tetragonal ZnPbMg<sub>2</sub>Se<sub>4</sub> (space group I-42m) / DFT-HSE06 / formation energy: -1.0 eV/atom